DFT results

hafnon (HfSiO<sub>4</sub>), C interstitial (C<sub>i</sub>); G0W0@r²SCAN + r²SCAN relaxation energies (remark: a lower state may be missing; the host's gap may be too narrow; not converged with the cell's size; not checked against measurements); transition level (0/2+) above E<sub>v</sub>: 3.87 eV; acceptor level (1-/0) above E<sub>v</sub>: 4.59 eV; double acceptor level (2-/1-) above E<sub>v</sub>: 5.12 eV
Mg on W's site in free-standing monolayer 2H-WS2; rev-vdW-DF2 (remark: such values missed their lab check); double acceptor level (2-/1-) above E<sub>v</sub>: 1.93 eV; double acceptor level (2-/1-) below E<sub>c</sub>: -0.07 eV; CTL (-1/-2) w.r.t. vacuum: -4.00 eV
alpha-quartz SiO<sub>2</sub>, Cd atom occupying a Si lattice site (CdSi), M<sub>tot</sub> = 0 μ_B at q = 0, M<sub>tot</sub> = 1 μ_B at q = -1; DFT-HSE06 (remark: it has rearranged away from the named sites); acceptor level (1-/0) above E<sub>v</sub>: 2.85 eV; acceptor level (1-/0) below E<sub>c</sub>: 4.97 eV
monoclinic Ga<sub>2</sub>O<sub>3</sub>, Ni atom occupying a Ga lattice site (NiGa), Ga site in a shell of 6 O, mean radius 2.00 Å, charge states 0 and -1 with net moments of 1 μB and 2 μB respectively; DFT-r2SCAN (remark: this method missed its lab check); acceptor level (1-/0) above E<sub>v</sub>: 1.41 eV; acceptor level (1-/0) below E<sub>c</sub>: 1.61 eV
ceria (CeO<sub>2</sub>) (space group No. 225), W interstitial (W<sub>i</sub>); DFT-HSE06 (remark: a lower state may be missing; spin-orbit coupling matters here, and is left out; less sure for a partly filled d or f shell; r2SCAN misplaces the host's 4f levels; an unsure finite-size correction; the host's gap may be too narrow; this method missed its lab check); transition level (4+/6+) above E<sub>v</sub>: 1.83 eV; transition level (4+/6+) below E<sub>c</sub>: 1.79 eV
an extra Pb atom in porous organosilicate glass (SiCOH) with two methyl groups to three Si, mean over cells' lowest sites; DD-PBE0 on r²SCAN geometries (remark: not checked against measurements; the glass is a bond-switching model); double donor level (1+/2+) above E<sub>v</sub>: 4.24 eV; donor level (0/1+) above E<sub>v</sub>: 6.35 eV
vacancy of Mo beside O on S's site in free-standing monolayer 2H-MoS2; rev-vdW-DF2 (remark: such values missed their lab check); double acceptor level (2-/1-) above E<sub>v</sub>: 1.84 eV; double acceptor level (2-/1-) below E<sub>c</sub>: -0.11 eV; CTL (-1/-2) w.r.t. vacuum: -4.32 eV
diamond (C), Co interstitial (Co<sub>i</sub>); r²SCAN with HSE06 band edges (remark: a lower state may be missing; less sure for a partly filled d or f shell; the host's gap may be too narrow); donor level (0/1+) above E<sub>v</sub>: 1.71 eV; donor level (0/1+) below E<sub>c</sub>: 3.59 eV; acceptor level (1-/0) above E<sub>v</sub>: 3.06 eV; acceptor level (1-/0) below E<sub>c</sub>: 2.24 eV
Ti on W's site beside O on Se's site in free-standing monolayer 2H-WSe2; DFT-HSE06 (remark: such values missed their lab check); acceptor level (1-/0) above E<sub>v</sub>: 0.72 eV; acceptor level (1-/0) below E<sub>c</sub>: 1.36 eV; CTL (0/-1) w.r.t. vacuum: -4.76 eV; double acceptor level (2-/1-) above E<sub>v</sub>: 1.74 eV; double acceptor level (2-/1-) below E<sub>c</sub>: 0.34 eV; CTL (-1/-2) w.r.t. vacuum: -3.74 eV
Si, substitutional Mn (MnSi), M<sub>tot</sub> = 4 μ_B at q = -1, M<sub>tot</sub> = 5 μ_B at q = -2; HISS (remark: this method missed its lab check); double acceptor level (2-/1-) above E<sub>v</sub>: 1.15 eV; double acceptor level (2-/1-) below E<sub>c</sub>: 0.27 eV
rhombohedral LiNbO<sub>3</sub> (space group No. 161), N atom occupying an O lattice site (NO); DD-RSH-CAM (remark: an unsure finite-size correction; this method missed its lab check); transition level (4+/5+) above E<sub>v</sub>: 2.64 eV; transition level (4+/5+) below E<sub>c</sub>: 3.66 eV
β-Si<sub>3</sub>N<sub>4</sub> (space group No. 176), Se atom occupying a N lattice site (SeN), N site in a shell of 3 Si, mean radius 1.74 Å, charge states -1 and -2 with net moments of 0 μB and 1 μB respectively, the -1 state being metastable; DFT-r2SCAN (remark: it has rearranged away from the named sites; one charge is never the lowest (negative U); this method missed its lab check); double acceptor level (2-/1-) above E<sub>v</sub>: 3.57 eV; double acceptor level (2-/1-) below E<sub>c</sub>: 1.42 eV